Mg2ZnCl6 (C2/m), -2% biaxial strain in the (001) plane by r2SCAN+D3(BJ) → calculated VBM–CBM gap 5.52 eV
LaCuAl3 (I4mm) by PET-MAD-S 1.6 (machine-learned potential) → cell volume per atom 19.5 Å³ per atom
tetragonal Mn$_{3}$Ga by revTPSS → calculated VBM–CBM gap 0.00 eV [expt.: band gap 0 eV (tetragonal DO22, a metal, no gap)]
Na$_{2}$CrO$_{2}$ (Immm) by DFT-PBE → cell volume per atom 13.9 Å³ per atom
MnBr2 (P-3m1), on the lattice of CoBr2 by rev-vdW-DF2 → largest local magnetic moment (spin contribution) 4.371 Bohr magnetons [expt.: unstrained MnBr2 (trigonal, P-3m1): ordered moment 5 μB (for Mn, 1.35 K)]
NaCuSe (P4/nmm) by DFT (r2SCAN) (remark: without LO-TO splitting) → maximum zone-center phonon frequency (no LO-TO splitting) 187 cm-1
Hg$_{3}$ZnS$_{2}$Se$_{2}$ (P3m1) by Stillinger-Weber (force field) → elastic stiffness c44 21.72 GPa, Hill-averaged Poisson ratio 0.336, polycrystalline longitudinal sound velocity 3.635 km s⁻¹, polycrystalline transverse sound velocity 1.806 km s⁻¹, Debye temperature (elastic) 206.0 K
Ru$_{4}$C$_{3}$Si (R3) by PET-OMat-S (machine-learned potential) → bulk modulus 140 GPa
Pb$_{6}$W$_{2}$O$_{10}$Br$_{3}$Cl (Amm2) by DFT-PBE → maximum distance from W to its first-shell neighbors 1.939 Å
AgTl (P4/mmm) by DFT-PBE → elastic stiffness c33 46.75 GPa, elastic stiffness c44 4.32 GPa, Hill-averaged Poisson ratio 0.456, polycrystalline longitudinal sound velocity 2.039 km s⁻¹, polycrystalline transverse sound velocity 0.583 km s⁻¹, Debye temperature (elastic) 68.75 K
layered α-lithium metaaluminate, +0.5% strain applied along the [0001] axis by HSE06@PBE → calculated smallest direct gap 8.371 eV
Ta$_{2}$NbCrN$_{4}$ (P3m1), (0001) plane strained biaxially by +1.2% by PET-MAD-S 1.6 (machine-learned potential) → ΔE vs. the undeformed cell 3.315 meV per atom, avg. in-plane stress (+ = tension) 3.399 GPa
Ba2MgCl4I2 (I4/mmm) by MACE-MPA-0 (machine-learned potential) → cell volume per atom 38.0 Å³ per atom
NbSiC$_{2}$ (P3m1) by DFT (r2SCAN) → density of states within about 0.2 eV of the Fermi energy 0.199 states/eV per atom
Mg2PCl (R3m) by DFT-PBEsol → E$_{f}$ -0.83 eV atom⁻¹
SrAl$_{2}$TiO$_{6}$ (P4/mmm), fixed SrAl$_{2}$HfO$_{6}$ cell by DFT-PBE → effective mass of electrons 0.96 m_e